crystal & system & method & remark & result \\
\hline
hydrogenated amorphous silicon nitride (SiN:H) with 20% H (modelled as Si44N62H26) & reaction Si-H + HF → Si-F + H2 of one molecule with one Si-H bond, at one 1.49 Å bond picked for a low product, with the attacked Si bonded to 1 H and 3 N, and the leaving H to 1 Si & r2SCAN+rVV10 & the glass is a bond-switching model & change in zero-point energy on forming the prereaction complex from the gas-phase molecule and the empty glass 0.08 eV; ZPE of the transition state minus that of the free gas and the empty glass -0.01 eV; zero-point contribution to the reaction energy (referenced to the isolated molecule and the empty glass, by-product in the gas phase) -0.14 eV \\
Si & C(i) defect, charge +1, spin 1/2, about C2v symmetry, nucleus: Si with 1 C at 1.85 Å and 3 Si at 2.34 to 2.45 Å, 1.85 Å from the atom with the most spin, mean of 2 alike & PBEsol on HSE06 geometries & another electronic state than HSE06's & integrated spin magnetization in the atom's Voronoi volume 0.017 electrons \\
CsCl-type RuAl(110) with 8.0 N atoms per nm², deposited at random and annealed & mean of 2 samples, 101 Å² surface cell & PBEsol + Boltzmann transport & the same calculation in r2SCAN missed its lab check on pure metals & degree of diffuse electron scattering, 1 - p (0 when purely specular) 0.757; one surface's contribution to (ρ − ρ_0)d in a thick film, averaged over all current directions 8.22 μΩ cm nm; thickness-normalized surface resistivity contribution, Δρ·t per surface, thick film, [001] current direction 4.63 μΩ cm nm; thickness-normalized surface resistivity contribution, Δρ·t per surface, thick film, [1-10] current direction 11.82 μΩ cm nm \\
HF adsorbed on α-quartz SiO2(0001) with 9.7 × 10¹⁴ geminal silanols per cm² & coverage 0.70 per nm², intact & r2SCAN+rVV10 & - & surface deformation energy 0.26 eV; adsorbate strain energy (distortion/interaction analysis) 0.08 eV; interaction energy of the deformed adsorbate and surface -0.92 eV; dispersion component of the adsorption energy from the nonlocal correlation functional -0.05 eV; zero-point energy change upon adsorption (ΔZPE) 0.08 eV; highest harmonic wavenumber of the adsorbate 3027 cm^-1 \\
pair of neutral Cl and Cd atoms in vacuum & lowest electronic state found, classical scattering by the repulsive part of the potential, by centre-of-mass energy & scalar-relativistic MP2 & not checked against measurements; the basis may hold a barely bound electron too tightly & momentum-transfer cross section at 3000 eV 0.637 Å² \\
ZnO & nearest-neighbor V(Zn)–Mg(Zn) pair, charge +1, spin 3/2, about Cs symmetry, nucleus: Zn with 4 O at 1.94 to 2.00 Å, 2.0 Å from the atom with the most spin, mean of 2 alike, the lower in isotropic coupling's size of 2 such & PBEsol on HSE06 geometries & the isotropic part lacks core polarization & ⁶⁷Zn Fermi contact parameter a -5.52 MHz; ⁶⁷Zn anisotropic hyperfine constant b (A∥ = a + 2b) -0.55 MHz \\
2×1-reconstructed Si(001) with rebonded SB steps, otherwise H-terminated & reaction Si2H6(g) → Si2H5* + H* (dissociative adsorption) at two neighbouring rebonded atoms at a step's foot (bare Ge and bare Ge), 4.73 nm² cell & r2SCAN+rVV10 & not checked against measurements & E_ads before reaction (negative = bound) -0.44 eV; energy of reaction, from isolated reactants to product -2.09 eV \\
bare α-Al2O3(0001) & etch step *Al + *OH + HF(g) → *Al-F + H2O(g) (HF turning OH into H2O; once the site has reacted with 1 HF), 1.37 nm² cell & rev-vdW-DF2//r2SCAN+rVV10 & not checked against measurements; a barrierless path may exist; a better way to the gas may need less; a higher saddle may lie on the way; a lower path may exist; a surface atom is also pulled from its site; the saddle covers only a later part of the step & overall energy barrier, desorption included (largest energy rise from any state to any later state) 2.19 eV \\
amorphous oxide with a metal composition of In:Ga:Zn = 3:1:2 & O atom (bonded to 2 In and 1 Zn; 3.11 Å from the defect) at interstitial H (charge +1; as a hydroxyl; nearest metals Zn at 2.4 Å, In at 2.5 Å, In at 2.7 Å, Ga at 3.0 Å and In at 3.0 Å) & LAK on r2SCAN geometries & such values missed their lab check; a learned potential made the glass & ¹⁷O NMR quadrupolar coupling parameter C_Q 4.25 MHz \\
the transition state in the aqueous cleavage of the Ge-Si bond of Ge(GeH3)(SiH3)(OH)-SiH3 (a cluster model of SiGe) by HF & 3 further explicit waters, etchant at 1 mol/L, direct path with no adduct; at this point: Ge-F forms, Ge-Si breaks and 2 H transfers & ωB97M-V/SMD//B3LYP-D4 & - & WBI of the Ge–Si bond to the leaving group 0.08; charge of the central Ge in Knizia's intrinsic atomic orbital scheme 0.87 e; leaving-silicon IAO charge -0.21 e; Ge-F Wiberg bond order (forming bond) 0.55 \\
pair of neutral He and Mn atoms in vacuum & lowest electronic state found, relative to the separate atoms & scalar-relativistic Hartree-Fock & not checked against measurements & interatomic potential at 0.6 Å 77.27 eV; interatomic potential at 0.7 Å 49.64 eV; interatomic potential at 0.8 Å 32.98 eV; interatomic potential at 0.9 Å 22.35 eV; interatomic potential at 1 Å 15.20 eV; interatomic potential at 1.1 Å 10.27 eV \\
CH3CH(CH2)CH3 on the mixed aluminum/rhodium-terminated RhAl (110) surface & - & rev-vdW-DF2 & - & shortest C–Rh bond length between adsorbate and surface 2.20 Å; longest intra-adsorbate C-C bond length 1.54 Å \\